clean InAs(111)B-2×2, reaction PH3(g) → PH2* + H* (dissociative adsorption) at two atoms of one trimer (bare As and bare As), 1.92 nm² cell by RPBE//r2SCAN+rVV10 (remark: r2SCAN+rVV10 missed its lab check on barriers; other bonds change too) => ΔE‡_rev 0.53 eV
gaseous Mo(NtBu)2F2, name: bis(tert-butylimido)difluoromolybdenum by binary-encounter-Bethe (BEB) theory on G0W0 levels//ωB97X-D3(BJ) (remark: not checked against measurements) => electron-impact total ionization cross section (TICS) at 10 eV 0.117 Å², electron-impact total ionization cross section (TICS) at 12 eV 0.811 Å², electron-impact total ionization cross section (TICS) at 15 eV 3.38 Å², electron-impact total ionization cross section (TICS) at 20 eV 10.6 Å², electron-impact total ionization cross section (TICS) at 30 eV 21.5 Å², electron-impact total ionization cross section (TICS) at 50 eV 30.9 Å²